{"formula": "Pd2Si", "sg": "P-62m", "case": "Cd on Pd's site, the lowest of the inequivalent sites, rich limits set by the pure elements or spontaneous vacancies, ignoring other compounds", "xc": "DFT-r2SCAN", "remark": "not checked against measurements", "solution energy of Cd under Pd-rich conditions, relative to bulk Cd [eV]": 1.06, "solution energy of Cd under Si-rich conditions, relative to bulk Cd [eV]": 0.02}